Calculated properties

## AlMeCl2 adsorbed on amorphous HfO2 with 6.7 OH per nm², molecular adsorption, coverage 0.84 nm⁻²
r2SCAN+rVV10 results
remark: partly dissociated, with a bond stretched by over 18%; one small patch, and a learned potential made the glass
shortest Cl_ads–Hf_surf bond distance: 2.68 Å
shortest Al_ads–O_surf bond distance: 1.83 Å
closest H···Cl hydrogen-bonding contact, surface O-H as donor: 2.20 Å
largest adsorption-induced change in Al-Cl bond length: 0.501 Å
largest adsorption-induced change in Al-C bond length: 0.019 Å
largest adsorption-induced change in C-H bond length: 0.005 Å